Crystal, Symmetry, System, Theory, Remark, Result
B2Al2N3As, "Cmm2, #35", -, MACE-MPA-0 (machine-learned potential), -, lowest q = 0 optical phonon frequency ν_opt (minus sign if imaginary) -149.3 cm-1
ordered Ga0.25Al0.75N, "P3m1, #156", -0.75% uniaxial strain along [0001], r²SCAN, -, volume 10.6 Å^3/atom
Li5AgH4At2, "C222, #21", -, HSE06, -, ΔH_f -0.56 eV/atom
BaAg2SnS4, "I222, #23", -2.4% uniaxial strain along [010], r²SCAN, without LO-TO splitting, highest-frequency Γ mode without LO–TO splitting 351 cm-1